First-principles data

Calculations on the Mg-Cu-Al compound MgCuAl3 (space group Pnma) with r2SCAN yield a density of states at the Fermi level of 0.26 per eV per atom.